{"formula": "SrCuScSe2S", "sg": "Cmcm, No. 63", "case": "point defect V_{Sr}", "xc": "DD-RSH-CAM", "remark": "further charges may be stable", "(-2/-1) defect level above the top of the valence band [eV]": 0.40, "(-2/-1) defect level below the bottom of the conduction band [eV]": 1.62}
{"formula": "high-temperature barium metasilicate", "case": "point defect V_{Si}", "xc": "r2SCAN with HSE06 band edges", "(+1/+2) defect level above the top of the valence band [eV]": 0.96, "(+1/+2) defect level below the bottom of the conduction band [eV]": 5.42, "(0/+1) defect level above the top of the valence band [eV]": 1.74, "(0/+1) defect level below the bottom of the conduction band [eV]": 4.63, "(-1/0) defect level above the top of the valence band [eV]": 2.31, "(-1/0) defect level below the bottom of the conduction band [eV]": 4.07}
{"formula": "Sr2Al2O5", "sg": "Ima2, No. 46", "case": "point defect Mg_{Al}, position 4a, x/a = 0, y/b = 0, z/c = 0.5", "xc": "r2SCAN with HSE06 band edges", "remark": "further charges may be stable; Its formation energy is below zero at every Fermi level, so either the crystal takes up this defect in bulk, or a competing phase that would limit it isn't listed", "(-1/0) defect level above the top of the valence band [eV]": 1.16, "(-1/0) defect level below the bottom of the conduction band [eV]": 3.41}
{"formula": "anorthite (CAS2)", "sg": "P-1, No. 2", "case": "point defect V_{O}, Wyckoff 2i, at 0.01 0.07 0.33 in direct coordinates", "xc": "DD-RSH-CAM", "remark": "further charges may be stable", "(0/+2) defect level above the top of the valence band [eV]": 4.83, "(0/+2) defect level below the bottom of the conduction band [eV]": 4.64}
{"formula": "aluminum nitride", "case": "Hf_{Al}-H_{i} associate", "xc": "r2SCAN meta-GGA", "remark": "at or just beyond a band edge in HSE06", "(-2/-1) defect level above the top of the valence band [eV]": 5.32}
{"formula": "TeSeO4", "sg": "Cc, No. 9", "case": "point defect V_{O}, position 4a, x/a = 0.5, y/b = 0.25, z/c = 0.82", "xc": "HSE06 hybrid DFT", "(-2/-1) defect level above the top of the valence band [eV]": 3.61, "(-2/-1) defect level below the bottom of the conduction band [eV]": 0.58}
{"formula": "Na2MgSi5O12 pyroxene", "case": "point defect Si_{Mg}", "xc": "r2SCAN with HSE06 band edges", "remark": "further charges may be stable", "(+1/+2) defect level above the top of the valence band [eV]": 4.31, "(+1/+2) defect level below the bottom of the conduction band [eV]": 2.70, "(0/+1) defect level above the top of the valence band [eV]": 4.83, "(0/+1) defect level below the bottom of the conduction band [eV]": 2.17}
{"formula": "MoTe2", "sg": "P-6m2", "case": "F on Te's site, site 2h at 1/3 2/3 0.08", "xc": "r2SCAN+rVV10 with HSE06 band edges", "(0/+1) defect level above the top of the valence band [eV]": 0.72, "(0/+1) defect level below the bottom of the conduction band [eV]": 0.56}
{"formula": "quartz-type BAsO4", "sg": "P3121", "case": "As on B's site", "xc": "DD-RSH-CAM", "remark": "further charges may be stable", "(0/+2) defect level above the top of the valence band [eV]": 4.58, "(0/+2) defect level below the bottom of the conduction band [eV]": 4.40}
{"formula": "C-type yttrium oxide", "case": "Hf_{Y}-V_{Y} associate", "xc": "HSE06 hybrid DFT", "remark": "the host may rearrange around Hf_Y–v_Y(+2); the host may rearrange around Hf_Y–v_Y(+1)", "(+1/+2) defect level above the top of the valence band [eV]": 0.68, "(+1/+2) defect level below the bottom of the conduction band [eV]": 4.98}
{"formula": "wurtzite ZnO", "sg": "P63mc", "case": "Cl on O's site next to Cu on Zn's site", "xc": "r2SCAN meta-GGA", "(0/+1) defect level above the top of the valence band [eV]": 1.07}
{"formula": "tetragonal rutile tin dioxide", "case": "point defect N_{O}", "xc": "r2SCAN meta-GGA", "remark": "N_O(+5) can rearrange into a lower defect; N_O(+5) may not be converged; N_O(+4) may not be converged; the host may rearrange around N_O(+4); the host may rearrange around N_O(+5)", "(+4/+5) defect level above the top of the valence band [eV]": -0.57}